Relaxed structures from a DFT study of S on Sb's site at the Ga core of the 30° Shockley partial in GaSb (F-43m)

They can include metastable forms and reference structures, such as a clean host or a free molecule. Learned potentials proposed many of the starting structures, and made any amorphous part.

The defect in the dipole's cell (Ga288SSb287, charge +1), relaxed in r2SCAN:
576
Lattice="23.1983 -21.2788 1.0439 21.9976 21.2788 -0.9209 0 0 17.3492" pbc="T T T"
Sb 13.523 10.176 -0.367
Ga 31.076 11.065 -0.314
Sb 18.605 6.637 -0.192
Sb 26.13 6.625 -0.168
Ga 21.115 7.512 -0.161
Ga 28.625 7.502 -0.229
Sb 21.088 10.167 -0.168
Sb 28.594 10.153 -0.228
Ga 16.053 11.037 -0.229
Ga 23.594 11.048 -0.168
Sb 16.093 13.698 -0.18
Ga 26.095 14.589 -0.161
Ga 18.67 3.984 -0.127
Sb 23.595 13.704 -0.125
Ga 18.609 14.593 -0.125
Sb 26.119 17.244 -0.079
Sb 18.665 17.251 -0.033
Ga 21.185 18.154 -0.014
Sb 14.017 -0.482 0.15
Ga 16.459 0.451 0.057
Ga 14.035 -3.145 0.305
Sb 31.698 -7.507 0.439
Ga 11.611 -6.829 0.502
Sb 11.627 -4.216 0.511
Sb 34.268 -3.904 0.456
Sb 9.08 -7.582 0.642
Ga 34.219 -6.585 0.583
Ga 6.608 -3.131 0.776
Sb 6.649 -0.453 0.937
Ga 36.797 -3.046 0.981
Ga 4.213 0.479 1.05
Sb 44.591 -0.458 1.184
Ga 42.114 0.447 1.249
Sb 4.566 3.12 1.309
Sb 36.941 -0.399 1.417
Ga 7.122 3.986 1.379
Sb 7.18 6.648 1.483
Ga 37.321 4.051 1.616
Sb 37.359 6.689 1.655
Ga 9.716 7.496 1.698
Sb 12.359 3.045 1.834
Sb 34.835 3.218 1.815
Ga 32.363 7.56 1.789
Sb 32.344 10.199 1.823
Ga 12.258 11.086 1.775
Sb 14.812 6.635 1.873
Sb 29.894 6.617 1.918
Ga 27.341 11.04 1.948
Sb 10.367 -0.676 2.006
Sb 27.466 3.085 2.047
Ga 14.865 3.976 1.953
Ga 29.957 3.956 1.969
Sb 22.373 6.627 2.015
Ga 17.332 7.511 1.965
Ga 24.873 7.507 2.001
Sb 17.318 10.168 1.953
Sb 24.843 10.16 1.996
Ga 19.832 11.051 2
Sb 19.849 13.709 2.047
Sb 27.333 13.69 1.988
Sb 32.527 -0.438 2.106
Ga 27.624 0.433 2.14
Sb 19.939 3.093 2.065
Ga 22.439 3.974 2.07
Ga 22.358 14.596 2.058
Sb 22.403 17.253 2.149
Ga 24.909 18.151 2.12
Sb 25.133 -0.456 2.192
Ga 20.092 0.444 2.235
Ga 25.29 -3.107 2.344
Sb 17.605 -0.447 2.288
Ga 12.734 0.437 2.263
Sb 20.262 -18.168 2.384
Ga 22.766 -17.267 2.351
Sb 22.834 -14.612 2.431
Ga 25.345 -13.727 2.443
Ga 22.831 -6.641 2.436
Sb 22.783 -3.987 2.355
Ga 17.75 -3.101 2.392
Ga 17.852 -13.709 2.494
Sb 17.856 -11.06 2.52
Sb 25.369 -11.069 2.474
Ga 20.354 -10.177 2.473
Ga 27.884 -10.19 2.522
Sb 20.331 -7.524 2.454
Sb 27.878 -7.53 2.492
Ga 15.316 -6.663 2.536
Sb 15.271 -4.008 2.482
Sb 30.358 -3.985 2.457
Ga 32.858 -3.048 2.514
Ga 30.392 -6.644 2.575
Ga 10.336 -3.265 2.618
Ga 34.812 0.706 2.649
Sb 32.943 -11.102 2.694
Ga 12.852 -10.223 2.66
Sb 12.837 -7.581 2.694
Sb 35.486 -7.513 2.78
Ga 7.827 -6.714 2.829
Sb 7.839 -4.071 2.892
Ga 38.019 -6.663 3.008
Ga 8.11 0.451 2.997
Sb 38.079 -4.003 3.115
Ga 40.624 -3.127 3.19
Sb 3.048 -0.46 3.222
Ga 0.576 0.455 3.288
Sb 40.892 -0.473 3.408
Ga 38.429 0.397 3.509
Sb 8.432 3.067 3.534
Sb 38.541 3.087 3.732
Ga 36.116 7.559 3.842
Ga 10.998 3.882 3.928
Sb 10.995 6.574 3.9
Ga 33.628 4.175 3.971
Sb 33.593 6.78 3.971
Ga 13.515 7.498 4.017
Sb 13.52 10.177 3.971
Ga 31.097 11.054 4.017
Sb 31.209 3.097 4.136
Sb 18.6 6.628 4.15
Ga 28.636 7.516 4.088
Sb 28.601 10.166 4.1
Ga 16.043 11.056 4.107
Sb 16.065 13.722 4.148
Sb 16.148 3.096 4.168
Sb 23.711 3.088 4.244
Ga 18.665 3.973 4.216
Ga 26.2 3.973 4.208
Sb 26.142 6.626 4.161
Ga 21.111 7.509 4.179
Sb 21.089 10.166 4.17
Ga 23.596 11.05 4.171
Sb 23.607 13.708 4.213
Ga 18.589 14.595 4.217
Ga 26.111 14.594 4.177
Ga 31.265 0.419 4.272
Sb 18.641 17.252 4.32
Sb 26.153 17.254 4.259
Ga 21.161 18.152 4.333
Sb 21.39 -0.45 4.386
Sb 28.799 -0.451 4.367
Ga 16.29 0.449 4.429
Ga 23.874 0.438 4.352
Sb 23.998 -18.161 4.514
Ga 26.52 -17.263 4.53
Sb 26.537 -3.997 4.549
Ga 21.509 -3.102 4.511
Sb 13.79 -0.476 4.545
Ga 19.024 -17.271 4.572
Sb 19.086 -14.614 4.644
Sb 26.595 -14.606 4.616
Ga 21.585 -13.725 4.609
Sb 21.6 -11.068 4.639
Ga 24.106 -10.185 4.638
Sb 24.087 -7.529 4.616
Ga 26.595 -6.652 4.641
Ga 19.078 -6.644 4.625
Sb 19.019 -3.992 4.554
Ga 14.01 -3.126 4.646
Ga 29.037 -3.094 4.574
Ga 29.119 -13.728 4.684
Sb 29.156 -11.063 4.705
Ga 16.609 -10.182 4.7
Sb 16.586 -7.533 4.69
Sb 14.123 -11.087 4.793
Ga 31.681 -10.184 4.831
Sb 31.698 -7.505 4.771
Ga 11.55 -6.654 4.848
Sb 34.253 -3.88 4.752
Ga 34.215 -6.567 4.895
Sb 11.524 -3.983 4.863
Sb 9.075 -7.577 4.978
Ga 6.666 -3.144 5.11
Sb 6.914 -0.477 5.215
Ga 34.9 0.709 5.159
Ga 36.818 -3.076 5.273
Ga 4.414 0.452 5.341
Sb 44.513 -0.459 5.559
Ga 42.039 0.451 5.638
Sb 4.593 3.11 5.636
Sb 37.178 -0.457 5.691
Ga 7.136 3.979 5.698
Sb 7.191 6.644 5.807
Ga 37.346 4.065 5.914
Sb 37.367 6.7 5.989
Ga 9.722 7.497 6.028
Sb 34.875 3.204 6.061
Ga 12.254 11.099 6.108
Sb 12.321 3.028 6.193
Sb 14.795 6.631 6.223
Ga 32.357 7.58 6.173
Sb 32.343 10.214 6.183
Ga 14.844 3.96 6.302
Ga 29.921 4.012 6.264
Sb 22.379 6.624 6.349
Sb 29.877 6.659 6.259
Ga 17.321 7.505 6.302
Ga 24.88 7.502 6.332
Sb 17.31 10.166 6.284
Sb 24.845 10.155 6.332
Ga 19.828 11.047 6.337
Ga 27.345 11.027 6.287
Sb 27.33 13.678 6.332
Sb 32.735 -0.363 6.377
Sb 19.949 3.091 6.4
Sb 27.448 3.099 6.387
Ga 22.448 3.971 6.406
Sb 19.847 13.706 6.378
Ga 22.357 14.595 6.39
Ga 24.911 18.157 6.448
Ga 20.122 0.442 6.531
Ga 27.553 0.448 6.515
Sb 22.4 17.253 6.482
Sb 17.643 -0.454 6.557
Sb 25.082 -0.453 6.559
Sb 20.249 -18.164 6.728
Ga 22.758 -17.265 6.695
Sb 22.751 -3.991 6.7
Ga 17.76 -3.107 6.715
Ga 25.241 -3.103 6.682
Sb 22.828 -14.609 6.772
Ga 17.86 -13.704 6.827
Ga 25.339 -13.719 6.784
Sb 25.369 -11.061 6.811
Ga 20.355 -10.176 6.814
Sb 20.328 -7.524 6.8
Sb 27.881 -7.521 6.826
Ga 22.828 -6.645 6.78
Sb 15.28 -4.012 6.801
Sb 30.357 -3.96 6.776
Ga 32.859 -2.997 6.801
Ga 12.568 0.422 6.765
Sb 17.858 -11.056 6.861
Ga 27.885 -10.183 6.861
Ga 15.324 -6.665 6.861
Ga 30.394 -6.626 6.898
Sb 32.944 -11.1 7.026
Ga 12.855 -10.225 6.962
Sb 12.842 -7.585 6.959
Sb 35.473 -7.498 7.109
Ga 10.308 -3.26 7.142
Ga 7.823 -6.727 7.173
Sb 7.819 -4.087 7.264
Ga 38.004 -6.652 7.356
Sb 38.04 -3.988 7.469
Ga 40.586 -3.114 7.539
Sb 3.105 -0.452 7.487
Ga 7.938 0.48 7.503
Ga 0.629 0.456 7.57
Sb 10.29 -0.668 7.754
Sb 40.772 -0.452 7.798
Ga 38.294 0.494 7.929
Sb 8.394 3.093 7.891
Sb 38.513 3.148 8.082
Sb 10.985 6.588 8.242
Ga 36.116 7.565 8.181
Ga 10.977 3.898 8.278
Ga 33.642 4.022 8.277
Sb 33.629 6.675 8.297
Sb 13.507 10.212 8.32
Sb 31.158 3.178 8.446
Ga 13.503 7.523 8.362
Ga 28.625 7.504 8.447
Sb 28.595 10.155 8.448
Ga 16.044 11.052 8.441
Ga 31.078 11.065 8.361
Ga 31.349 0.553 8.455
Sb 16.17 3.089 8.499
Ga 18.673 3.983 8.548
Sb 18.608 6.636 8.483
Sb 26.13 6.626 8.506
Ga 21.119 7.51 8.513
Sb 21.09 10.165 8.505
Ga 23.597 11.045 8.507
Sb 16.075 13.715 8.472
Sb 23.596 13.701 8.549
Ga 18.596 14.598 8.548
Ga 26.097 14.585 8.514
Sb 23.706 3.086 8.59
Ga 26.197 3.976 8.556
Sb 26.121 17.241 8.596
Sb 21.335 -0.451 8.742
Sb 28.887 -0.426 8.655
Ga 23.82 0.434 8.713
Ga 16.462 0.45 8.732
Sb 18.627 17.256 8.656
Ga 21.161 18.155 8.67
Sb 24.01 -18.162 8.844
Sb 14.019 -0.482 8.825
Ga 19.022 -17.266 8.918
Ga 26.531 -17.264 8.856
Sb 26.601 -14.607 8.945
Ga 21.584 -13.723 8.95
Sb 19.003 -3.988 8.9
Sb 26.506 -3.99 8.873
Ga 21.496 -3.102 8.864
Ga 28.989 -3.076 8.857
Sb 19.082 -14.609 8.986
Ga 29.127 -13.737 9.014
Sb 21.605 -11.066 8.979
Sb 29.156 -11.069 9.041
Ga 16.597 -10.185 9.04
Ga 24.11 -10.182 8.978
Sb 16.569 -7.533 9.032
Sb 24.097 -7.526 8.956
Ga 19.063 -6.643 8.966
Ga 26.608 -6.647 8.98
Ga 14.039 -3.145 8.979
Sb 14.1 -11.066 9.133
Sb 31.684 -7.508 9.099
Sb 34.258 -3.891 9.058
Ga 31.679 -10.188 9.165
Ga 11.613 -6.829 9.177
Ga 34.194 -6.579 9.235
Sb 11.63 -4.215 9.184
Sb 9.082 -7.582 9.317
Ga 6.609 -3.132 9.451
Ga 36.786 -3.013 9.634
Sb 6.65 -0.453 9.612
Ga 4.215 0.482 9.726
Sb 44.592 -0.458 9.865
Ga 42.117 0.446 9.927
Sb 4.569 3.124 9.985
Sb 36.949 -0.38 10.069
Ga 7.124 3.992 10.055
Sb 7.183 6.656 10.158
Ga 37.324 4.051 10.299
Sb 37.36 6.69 10.334
Ga 9.719 7.504 10.374
Sb 12.361 3.046 10.508
Sb 34.831 3.234 10.481
Sb 14.813 6.639 10.544
Ga 32.363 7.565 10.468
Sb 32.344 10.203 10.5
Ga 12.243 11.141 10.469
Ga 14.866 3.978 10.626
Sb 29.889 6.637 10.608
Ga 17.332 7.516 10.636
Sb 17.316 10.175 10.62
Ga 27.344 11.036 10.626
Ga 32.505 -2.873 10.66
Sb 10.368 -0.675 10.68
Sb 32.479 -0.283 10.724
Sb 19.942 3.091 10.741
Sb 27.458 3.095 10.729
Ga 22.442 3.972 10.748
Ga 29.942 3.983 10.671
Sb 22.375 6.625 10.691
Ga 24.876 7.505 10.678
Sb 24.845 10.158 10.671
Ga 19.832 11.051 10.672
Sb 19.845 13.709 10.715
Sb 27.335 13.687 10.663
Ga 22.355 14.595 10.729
Ga 27.605 0.445 10.818
Sb 22.401 17.252 10.819
Ga 24.909 18.151 10.792
Sb 25.121 -0.453 10.874
Ga 12.736 0.437 10.938
Ga 20.094 0.443 10.913
Ga 22.766 -17.267 11.028
Sb 22.769 -3.988 11.043
Ga 25.268 -3.102 11.044
Sb 17.608 -0.449 10.963
Sb 20.261 -18.169 11.061
Sb 22.835 -14.611 11.107
Ga 25.346 -13.726 11.12
Ga 20.354 -10.177 11.149
Sb 20.33 -7.524 11.131
Ga 22.83 -6.641 11.114
Sb 30.207 -4.003 11.101
Ga 17.754 -3.102 11.069
Ga 17.853 -13.708 11.17
Sb 17.856 -11.059 11.196
Sb 25.371 -11.067 11.15
Ga 27.886 -10.189 11.199
Sb 27.88 -7.529 11.173
Ga 15.317 -6.662 11.211
Ga 30.405 -6.663 11.249
Sb 15.274 -4.008 11.157
Ga 12.853 -10.222 11.336
Ga 10.339 -3.265 11.291
Ga 34.836 0.722 11.307
Sb 32.945 -11.086 11.367
Sb 12.837 -7.58 11.369
Sb 35.466 -7.428 11.474
Ga 7.829 -6.715 11.503
Sb 7.843 -4.072 11.565
Ga 38.02 -6.661 11.673
Ga 8.112 0.452 11.671
Sb 38 -4.007 11.799
Ga 40.575 -3.124 11.889
Sb 3.049 -0.459 11.898
Ga 0.578 0.459 11.966
Sb 40.884 -0.475 12.085
Ga 38.409 0.358 12.2
Sb 8.433 3.068 12.208
Sb 38.529 3.06 12.416
Ga 36.115 7.557 12.519
Ga 10.999 3.883 12.601
Sb 10.997 6.576 12.573
Sb 33.592 6.778 12.649
Sb 13.522 10.185 12.639
Ga 33.631 4.172 12.651
Ga 13.515 7.502 12.685
Ga 31.096 11.054 12.695
Sb 16.15 3.092 12.837
Sb 31.213 3.092 12.823
Sb 18.6 6.629 12.821
Sb 26.141 6.627 12.843
Ga 28.636 7.517 12.783
Sb 21.09 10.165 12.841
Sb 28.601 10.167 12.784
Ga 23.597 11.049 12.844
Ga 16.047 11.058 12.778
Sb 16.067 13.724 12.817
Sb 23.711 3.089 12.926
Ga 18.665 3.974 12.89
Ga 26.2 3.973 12.897
Ga 21.111 7.509 12.852
Sb 23.607 13.706 12.884
Ga 18.592 14.592 12.889
Ga 26.111 14.594 12.85
Sb 26.156 17.253 12.928
Sb 28.789 -0.446 13.045
Ga 23.875 0.439 13.04
Ga 31.254 0.409 12.972
Sb 18.641 17.249 12.988
Ga 21.161 18.154 13.001
Sb 21.391 -0.45 13.067
Ga 16.291 0.446 13.102
Sb 24.003 -18.156 13.189
Ga 19.013 -17.284 13.249
Ga 26.527 -17.253 13.205
Sb 19.018 -3.992 13.236
Sb 26.544 -3.998 13.239
Ga 21.508 -3.102 13.201
Sb 13.791 -0.477 13.219
Sb 19.081 -14.623 13.32
Sb 26.606 -14.593 13.292
Ga 21.582 -13.729 13.284
Sb 21.599 -11.07 13.315
Ga 24.106 -10.186 13.314
Sb 24.089 -7.529 13.293
Ga 26.599 -6.653 13.324
Ga 19.077 -6.645 13.301
Ga 14.01 -3.126 13.321
Ga 29.041 -3.079 13.3
Ga 29.133 -13.706 13.36
Sb 29.181 -11.033 13.382
Ga 16.608 -10.183 13.376
Sb 16.585 -7.534 13.366
Sb 14.122 -11.088 13.47
Ga 31.716 -10.138 13.507
Sb 31.749 -7.432 13.462
Ga 11.549 -6.654 13.524
Sb 11.524 -3.983 13.538
Sb 9.075 -7.577 13.654
Ga 34.294 -6.47 13.67
S 34.454 -4.042 13.741
Ga 6.668 -3.144 13.781
Ga 34.896 0.703 13.814
Sb 6.916 -0.477 13.888
Ga 36.765 -3.199 14.031
Ga 4.416 0.453 14.015
Sb 44.509 -0.457 14.233
Ga 42.032 0.448 14.316
Sb 4.596 3.112 14.31
Sb 37.129 -0.536 14.367
Ga 7.138 3.981 14.371
Sb 7.193 6.648 14.482
Ga 37.346 4.058 14.592
Sb 34.878 3.191 14.736
Sb 37.366 6.694 14.665
Ga 9.724 7.5 14.7
Ga 12.262 11.081 14.784
Sb 12.32 3.026 14.865
Sb 14.798 6.622 14.887
Sb 29.884 6.636 14.945
Ga 32.356 7.573 14.853
Sb 32.342 10.209 14.859
Sb 32.786 -0.462 15.004
Ga 14.845 3.954 14.97
Ga 29.939 3.981 14.969
Sb 22.377 6.626 15.025
Ga 17.321 7.504 14.973
Ga 24.877 7.504 15.01
Sb 17.312 10.165 14.955
Sb 24.843 10.156 15.008
Ga 19.83 11.044 15.009
Ga 27.341 11.032 14.965
Sb 19.85 13.702 15.049
Sb 27.328 13.682 15.007
Sb 19.946 3.092 15.076
Sb 27.455 3.091 15.07
Ga 22.445 3.973 15.084
Ga 22.36 14.595 15.061
Sb 22.41 17.252 15.145
Ga 24.918 18.157 15.116
Sb 17.642 -0.454 15.233
Sb 25.093 -0.458 15.242
Ga 20.12 0.443 15.209
Ga 27.568 0.439 15.215
Sb 20.248 -18.167 15.403
Ga 22.757 -17.264 15.369
Sb 22.829 -14.609 15.446
Sb 22.767 -3.99 15.384
Sb 30.47 -3.971 15.43
Ga 17.756 -3.107 15.393
Ga 25.267 -3.108 15.385
Ga 12.566 0.42 15.439
Ga 17.858 -13.708 15.502
Ga 25.341 -13.717 15.458
Sb 17.857 -11.059 15.536
Sb 25.374 -11.059 15.486
Ga 20.354 -10.177 15.489
Ga 27.892 -10.181 15.537
Sb 20.328 -7.524 15.475
Sb 27.888 -7.52 15.506
Ga 15.322 -6.666 15.536
Ga 22.828 -6.644 15.456
Sb 15.276 -4.013 15.477
Ga 33.066 -3.115 15.46
Ga 12.852 -10.226 15.637
Sb 12.841 -7.586 15.634
Ga 30.402 -6.63 15.59
Sb 32.948 -11.094 15.704
Sb 35.509 -7.516 15.827
Ga 7.821 -6.726 15.848
Ga 10.306 -3.26 15.816
Sb 7.817 -4.087 15.938
Ga 38.039 -6.676 16.053
Sb 38.077 -4.02 16.188
Ga 40.611 -3.114 16.211
Sb 3.106 -0.451 16.158
Ga 0.63 0.457 16.243
Ga 7.938 0.478 16.176
Sb 10.289 -0.668 16.428
Sb 40.755 -0.452 16.472
Ga 38.256 0.459 16.607
Sb 8.393 3.091 16.564
Sb 38.505 3.123 16.754
Ga 10.976 3.895 16.95
Sb 10.985 6.583 16.914
Ga 36.112 7.56 16.854
Ga 33.645 4 16.959
Sb 33.628 6.657 16.971
Ga 13.51 7.498 17.028
Sb 31.193 3.075 17.122
Ga 31.433 0.417 17.171
Sb 16.167 3.089 17.173
Ga 26.198 3.973 17.233
Sb 28.924 -0.454 17.336
Sb 23.706 3.085 17.264
Sb 21.336 -0.451 17.416
Ga 23.824 0.434 17.39
Sb 24.011 -18.161 17.517
Ga 26.532 -17.264 17.529
Sb 26.593 -3.987 17.548
Ga 21.495 -3.102 17.537
Ga 19.014 -17.275 17.591
Sb 26.602 -14.607 17.619
Ga 21.581 -13.726 17.623
Sb 24.1 -7.524 17.628
Ga 19.062 -6.643 17.64
Sb 19.002 -3.988 17.574
Ga 29.121 -3.098 17.566
Sb 19.078 -14.616 17.659
Ga 29.128 -13.738 17.69
Sb 21.605 -11.068 17.652
Sb 29.16 -11.07 17.717
Ga 16.595 -10.188 17.713
Ga 24.112 -10.182 17.651
Sb 16.568 -7.535 17.706
Ga 26.61 -6.643 17.655
Sb 14.098 -11.069 17.807
Ga 31.683 -10.185 17.845
